Computed values

Within PBEsol, Y₈FeGa₂ (C2/m) is found to have a density of states N(E) averaged over approximately E_F ± 0.4 eV of 0.976 states/eV per atom, a shear modulus (VRH average) of 17.51 GPa, a Hill-averaged Young's modulus of 47.52 GPa, a Poisson's ratio ν_H in the Hill approximation of 0.357, a longitudinal wave velocity of the polycrystalline aggregate of 3.800 km s⁻¹ and a transverse acoustic velocity v_T in polycrystalline form of 1.791 km s⁻¹.
Within rev-vdW-DF2, a substitutional scandium impurity at the niobium site (next to 4 Mo and 4 Rh) in Nb₄Mo₃Rh (Pmmm) (1 in 16) is found to have a density of states N(E) averaged over approximately E_F ± 0.4 eV of 0.678 states/eV per atom.